DFT results

MgZn2Cd4O7 (magnesium zinc cadmium oxide) (Imm2, #44); r2SCAN meta-GGA; V/N: 14 Å³ per atom